Calculated properties

Q: What does MACE-MPA-0 (machine-learned potential) give for intermetallic Ir₃Fe₃Ni [Cmcm, #63]?
A: The V/N is 13.0 Å³/atom.